8H-zinc monosulfide(21-30) slab (P6_3mc, hexagonal), outermost layer half a layer of Zn2S2, subsurface Zn3S3, from the bulk band edges
functional: r2SCAN
electron affinity (EA): 3.71 eV
expt.: ZnS (zincblende, F-43m): electron affinity = 3.9 eV